DFT results

HfTiW2Si4 in Pmm2
functional: DFT-PBE
volume: 15.7 Å³ per atom